Within r²SCAN, the (110) surface of Sc4Ru7Ge6 in Im-3m is found to have a surface formation energy of 1.7 J/m².
Within r²SCAN, the (10-14) surface of Hf6Zn7 in R-3m, no. 166 is found to have a surface formation energy of 1.9 J/m².
Within r²SCAN, the (001) surface of Li2Nd3In4 in Amm2 is found to have a surface formation energy of 0.9 J/m².
Within r²SCAN, the (1 1 0) surface of CdCr2SeS3 in Imm2, no. 44 (remark: may be polar) is found to have a surface formation energy of 0.8 J/m².
Within r²SCAN, the (10-10) surface of Zr2IrAl3 in P63/mmc is found to have a surface formation energy of 1.7 J/m².
Within r²SCAN, the (0 1 1) surface of Fe3C-type Pt3Si is found to have a surface formation energy of 1.5 J/m².
Within r²SCAN, the (0001) surface of V2Mn4Al3 in P-3m1, no. 164 is found to have a surface formation energy of 1.9 J/m².
Within r2SCAN+rVV10, the (100) surface of Sc4C3 in I-43d is found to have a surface formation energy of 2.1 J/m².
The (1 0 0) surface of FePd6Au in P4/mmm, no. 123 was studied in r²SCAN, where its surface formation energy equals 1.7 J/m².
The (1 1 0) surface of Mg3MoN4 in I-42m, no. 121 was studied in r²SCAN, where its surface formation energy equals 1.8 J/m².
The (01-15) surface of Mn5Co2 in R-3m was studied in r²SCAN, where its surface formation energy equals 2.0 J/m².
The (010) surface of GeSe2 in Ibam was studied in r2SCAN+rVV10, where its surface formation energy equals 0.1 J/m².